Simulation summary

With DFT-r2SCAN, we obtain for Ca₂AlRuO₆ [P4/mmm] an EFG V_zz (Ca) of -1.46 ×10²¹ V/m², a Ca quadrupolar asymmetry parameter η_Q of 0.92, a magnitude of the Ca quadrupole coupling constant of 1.44 MHz, a highest NQR transition frequency for Ca of 0.280 MHz, an EFG V_zz (Al) of -1.23 ×10²¹ V/m² and an Al quadrupolar asymmetry parameter η_Q of 0.00. Calculations on Y₂Ni₄RhSi₃ [P-4m2] with DFT-r2SCAN yield an EFG V_zz (Y) of 1.73 ×10²¹ V/m², an Y quadrupolar asymmetry parameter η_Q of 0.79, an EFG V_zz (Rh) of -0.97 ×10²¹ V/m² and a Rh quadrupolar asymmetry parameter η_Q of 0.00.